EAM (force field) gives a γ′-TaCo₃(111) slab (film 8.3 angstroms in thickness) an E_surf of 2.06 J/m^2.

PBE predicts that a MoRu(112̄0) slab (space group #187) (film 6.8 angstroms in thickness) (remark: doubtful: it includes the strain energy of another functional's geometry) has an E_surf of 2.67 J/m^2.

PBE gives a (001)-oriented surface of tetrarooseveltite (bismuth(III) arsenate) (film 11.9 angstroms in thickness) an E_surf of 0.42 J/m^2.

PBEsol predicts that the (100) surface of Ru3Pt (space group Imm2) (5.4 Å film) has an E_surf of 3.27 J/m^2.

PET-MAD-S 1.6 (machine-learned potential) predicts that the (010) surface of In2GaSb2Bi (space group Imm2) (6.9 Å film) has an E_surf of 0.47 J/m^2.

MACE-MPA-0 (machine-learned potential) gives a rhombohedral LaCuO₃(112̄0) slab (film 11.0 angstroms in thickness) an E_surf of 0.84 J/m^2.

PBEsol predicts that a CuPt-ordered In₀.₅Ga₀.₅As(112̄0) slab (space group #160) (film 6.2 angstroms in thickness) has an E_surf of 0.61 J/m^2.

r²SCAN predicts that a PtNiGeSi(010) slab (space group #26) (film 6.0 angstroms in thickness) has an E_surf of 1.89 J/m^2.